DFT results

Crystal; Symmetry; Theory; Remark; Energy of mixing from HfIn2 and TaIn2 in the P4/mmm structure [meV/atom]
In8Ta3Hf; I4/mmm; rev-vdW-DF2; doubtful: it includes the strain energy of another functional's geometry; -3.055